First-principles data

Calculations on L21 GeNi2Zn with RPBE + Boltzmann transport (remark: the same calculation in r2SCAN missed its lab check) yield an intrinsic (phonon-limited) resistivity ρ at 295 K of 31.2 μΩ cm and an intrinsic (phonon-limited) resistivity ρ at 373 K of 39.4 μΩ cm.